We ran RPBE//r2SCAN+rVV10 on the reaction HF(g) → F(surface) + 1/2 H2(g) on F adsorbed on clean RuAl(110), coverage 4.0 nm⁻² (simulation cell with a 1.00 nm² cross-section parallel to the surface) (remark: r2SCAN+rVV10 missed its lab check; a rebuilt layer, which a real surface needn't reach; r2SCAN+rVV10's magnetism here may be an artefact) and found that its cumulative average reaction energy up to this coverage, starting from zero is -0.73 eV. We ran HSE06//r2SCAN+rVV10 on the reaction O(surface) + 2 HCl(g) → 2 Cl(surface) + H2O(g) on SnO₂(110) (rutile, initially clean) following 1:2 O-to-Cl exchange of 1.6 O/nm² (simulation cell with a 1.29 nm² cross-section parallel to the surface) (remark: not checked against measurements; sensitive to the slab's thickness) and found that its cumulative average reaction energy up to this coverage, starting from zero is -2.04 eV and its incremental reaction energy, averaged from 0.8 per nm² up to this coverage is -2.07 eV. When the reaction H(surface) + HF(g) → F(surface) + H2(g) on Si(100)-(2×1), with one H on each dimer atom, after replacing 0.8 H per nm² by F (1.18 nm² cell) is calculated with rev-vdW-DF2//r2SCAN+rVV10 (remark: r2SCAN+rVV10 missed its lab check on metals), the cumulative average reaction energy up to this coverage, starting from zero is -0.98 eV. We ran r2SCAN+rVV10 on the reaction HCl(g) → HCl(surface, split or whole) on surface formed by adsorbing HCl on bare AlN(101̄0) at an areal density of 9.7 nm⁻² (simulation cell with a 0.93 nm² cross-section parallel to the surface) (remark: not checked against measurements; a rebuilt layer, which a real surface needn't reach) and found that its cumulative average reaction energy up to this coverage, starting from zero is -2.34 eV and its incremental reaction energy, averaged from 6.5 per nm² up to this coverage is -0.50 eV. When the reaction HF(g) → HF(surface, split or whole) on hydroxyl-covered MgO(111) with a starting bridging OH coverage of 13.1 nm⁻², after HF adsorption to 4.4 nm⁻² (simulation cell with a 0.92 nm² cross-section parallel to the surface) is calculated with HSE06//r2SCAN+rVV10 (remark: not checked against measurements; a rebuilt layer, which a real surface needn't reach), the cumulative average reaction energy up to this coverage, starting from zero is -1.41 eV and the incremental reaction energy, averaged from 2.2 per nm² up to this coverage is -1.42 eV. We ran HSE06//r2SCAN+rVV10 on the reaction HF(g) → HF(surface, split or whole) on rearranged form of amorphous Al2O3 with OH, after adsorbing 0.9 HF per nm² (1.11 nm² cell) (remark: not checked against measurements; a rebuilt layer, which a real surface needn't reach; one patch of a glass that a learned potential made) and found that its cumulative average reaction energy up to this coverage, starting from zero is -1.76 eV. When the reaction OH(surface) + 1/2 F2(g) → F(surface) + 1/2 O2(g) + 1/2 H2(g) on α-cristobalite SiO₂(101) (4.9 single silanols nm⁻²) following replacement of 2.5 OH nm⁻² by F (simulation cell with a 1.63 nm² cross-section parallel to the surface) is calculated with RPBE//r2SCAN+rVV10 (remark: not checked against measurements), the cumulative average reaction energy up to this coverage, starting from zero is -0.75 eV. When the reaction 1/2 F2(g) → F(surface) on F/Mo(110) with 10.7 F atoms nm⁻² adsorbed on the originally clean surface (simulation cell with a 0.84 nm² cross-section parallel to the surface) is calculated with r2SCAN+rVV10 (remark: this method missed its lab check), the cumulative average reaction energy up to this coverage, starting from zero is -4.31 eV and the incremental reaction energy, averaged from 7.2 per nm² up to this coverage is -4.17 eV. We ran (RPA+rSE)@PBEsol//r2SCAN+rVV10 on the reaction O(surface) + 2 HF(g) → 2 F(surface) + H2O(g) on rearranged F-containing amorphous HfO₂ after replacement of 3.3 O/nm² with 2 F each (simulation cell with a 1.20 nm² cross-section parallel to the surface) (remark: not checked against measurements; a rebuilt layer, which a real surface needn't reach; one patch of a glass that a learned potential made; rSE may overbind here; the slab may be too thin) and found that its cumulative average reaction energy up to this coverage, starting from zero is -1.68 eV. We ran r2SCAN+rVV10 on the reaction H(g) → H(surface) on H/Cu(111) with 9.1 H atoms nm⁻² adsorbed on the originally clean surface (simulation cell with a 0.66 nm² cross-section parallel to the surface) (remark: this method missed its lab check) and found that its cumulative average reaction energy up to this coverage, starting from zero is -2.70 eV. We ran RPBE//r2SCAN+rVV10 on the reaction HCl(g) → HCl(surface, split or whole) on (101̄0) face of β-Si₃N₄, initially adsorbate-free, following HCl uptake of 6.8 molecules/nm² (simulation cell with a 1.32 nm² cross-section parallel to the surface) (remark: not checked against measurements; a rebuilt layer, which a real surface needn't reach) and found that its cumulative average reaction energy up to this coverage, starting from zero is -2.15 eV and its incremental reaction energy, averaged from 4.5 per nm² up to this coverage is -0.11 eV. When the reaction H(g) → H(surface) on H/Ir(111) with 23.6 H atoms nm⁻² adsorbed on the originally clean surface (simulation cell with a 0.76 nm² cross-section parallel to the surface) is calculated with RPBE//r2SCAN+rVV10 (remark: r2SCAN+rVV10 missed its lab check), the cumulative average reaction energy up to this coverage, starting from zero is -2.44 eV. When the reaction Cl(g) → Cl(surface) on Cl/Pt(111) with 1.2 Cl atoms nm⁻² adsorbed on the originally clean surface (simulation cell with a 0.80 nm² cross-section parallel to the surface) is calculated with rev-vdW-DF2//r2SCAN+rVV10 (remark: r2SCAN+rVV10 missed its lab check; r2SCAN+rVV10's magnetism here may be an artefact), the cumulative average reaction energy up to this coverage, starting from zero is -2.86 eV. When the reaction 1/2 F2(g) → F(surface) on F adsorbed on clean NiAl(110), coverage 17.3 nm⁻² (simulation cell with a 0.92 nm² cross-section parallel to the surface) is calculated with RPBE//r2SCAN+rVV10 (remark: r2SCAN+rVV10 missed its lab check; a rebuilt layer, which a real surface needn't reach), the cumulative average reaction energy up to this coverage, starting from zero is -3.86 eV and the incremental reaction energy, averaged from 13.0 per nm² up to this coverage is -3.87 eV. We ran rev-vdW-DF2//r2SCAN+rVV10 on the reaction O(surface) + F2(g) → 2 F(surface) + 1/2 O2(g) on initially clean amorphous InGaZnO₄ with 7.7 O atoms per nm² each replaced by 2 F (simulation cell with a 1.16 nm² cross-section parallel to the surface) (remark: not checked against measurements; a rebuilt layer, which a real surface needn't reach; one patch of a glass that a learned potential made) and found that its cumulative average reaction energy up to this coverage, starting from zero is -4.45 eV. When the reaction HCl(g) → HCl(surface, split or whole) on surface formed by adsorbing HCl on bare GaN(101̄0) at an areal density of 3.0 nm⁻² (simulation cell with a 0.99 nm² cross-section parallel to the surface) is calculated with RPBE//r2SCAN+rVV10 (remark: not checked against measurements), the cumulative average reaction energy up to this coverage, starting from zero is -2.54 eV and the incremental reaction energy, averaged from 2.0 per nm² up to this coverage is -2.27 eV. When the reaction O(surface) + Cl2(g) → 2 Cl(surface) + 1/2 O2(g) on initially bare bixbyite Y2O3(111), after replacing 1.5 O per nm² by 2 Cl each (1.94 nm² cell) is calculated with r2SCAN+rVV10 (remark: not checked against measurements), the cumulative average reaction energy up to this coverage, starting from zero is -3.24 eV. We ran rev-vdW-DF2//r2SCAN+rVV10 on the reaction HCl(g) → Cl(surface) + 1/2 H2(g) on Cl/Ni(111) with 1.6 Cl atoms nm⁻² adsorbed on the originally clean surface (simulation cell with a 0.62 nm² cross-section parallel to the surface) (remark: r2SCAN+rVV10 missed its lab check) and found that its cumulative average reaction energy up to this coverage, starting from zero is -1.33 eV. We ran rev-vdW-DF2//r2SCAN+rVV10 on the reaction N(g) → N(surface) on N/Al(111) with 7.3 N atoms nm⁻² adsorbed on the originally clean surface (simulation cell with a 0.83 nm² cross-section parallel to the surface) (remark: r2SCAN+rVV10 missed its lab check; a rebuilt layer, which a real surface needn't reach) and found that its cumulative average reaction energy up to this coverage, starting from zero is -6.80 eV. We ran r2SCAN+rVV10 on the reaction Cl(g) → Cl(surface) on initially bare NiSi(010), in the setting Pnma, whose b is the shortest axis, after adsorbing 0.9 Cl per nm² (1.13 nm² cell) (remark: not checked against measurements; the starting surface has a lower form) and found that its cumulative average reaction energy up to this coverage, starting from zero is -3.91 eV. When the reaction S(surface) + 2 H2O(g) → 2 O(surface) + H2S(g) + H2(g) on oxygen-modified ML MoS₂ (2.9 S/nm² replaced, each by 2 O) (simulation cell with a 1.40 nm² cross-section parallel to the surface) is calculated with RPBE//r2SCAN+rVV10 (remark: not checked against measurements; a rebuilt layer, which a real surface needn't reach; this coverage is unstable against its neighbours, or a lower structure was missed), the cumulative average reaction energy up to this coverage, starting from zero is 3.01 eV and the incremental reaction energy, averaged from 0.7 per nm² up to this coverage is 3.02 eV. We ran r2SCAN+rVV10 on the reaction 1/2 Br2(g) → Br(surface) on bare buckled-dimer Ge(100), p(2×2) cell, following bromine adsorption to 12.5 × 10¹⁴ cm⁻² (simulation cell with a 1.28 nm² cross-section parallel to the surface) (remark: this method missed its lab check on metals; a rebuilt layer, which a real surface needn't reach) and found that its cumulative average reaction energy up to this coverage, starting from zero is -1.49 eV and its incremental reaction energy, averaged from 9.4 per nm² up to this coverage is -1.20 eV. We ran r2SCAN+rVV10 on the reaction O(surface) + F2(g) → 2 F(surface) + 1/2 O2(g) on initially bare bixbyite In2O3(111), after replacing 0.6 O per nm² by 2 F each (1.78 nm² cell) (remark: not checked against measurements) and found that its cumulative average reaction energy up to this coverage, starting from zero is -5.49 eV. When the reaction HF(g) → HF(surface, split or whole) on fluorinated monoclinic ZrO2(001), with 7.5 bridging F per nm², after adsorbing 0.9 HF per nm² (1.07 nm² cell) is calculated with RPBE//r2SCAN+rVV10 (remark: not checked against measurements), the cumulative average reaction energy up to this coverage, starting from zero is -0.85 eV.